Crystal & Space group & Functional & Maximum ρλ over the transport axes [×10⁻¹⁶ Ω m²] \\
\hline
Ni3PdTe8 & C2/m & r2SCAN+rVV10 & 19.2 \\
Ga$_2$IrNiCa & I$\bar{4}$m2, No. 119 & DFT-r2SCAN & 15.0 \\